Computed values

Within r²SCAN, CuTe (copper monotelluride) (R3m, No. 160) is found to have a lowest Γ-point phonon frequency excluding acoustic modes (imaginary reported as negative) of 62.24 cm⁻¹. Within r2SCAN+D3(BJ), Cu$_2$SnCl$_6$ (R3, No. 146) (under biaxial strain of +3% in the (0001) plane) is found to have a lowest Γ-point phonon frequency excluding acoustic modes (imaginary reported as negative) of 62.58 cm⁻¹. Within GGA-PBEsol, LiVTe$_2$ (P6$_3$/mmc, No. 194) (keeping the LiNbTe$_2$ lattice) is found to have a lowest Γ-point phonon frequency excluding acoustic modes (imaginary reported as negative) of 32.54 cm⁻¹. Within r2SCAN+rVV10, monoclinic SSeTe2Ti2 (Pm, monoclinic) is found to have a lowest Γ-point phonon frequency excluding acoustic modes (imaginary reported as negative) of 91.39 cm⁻¹.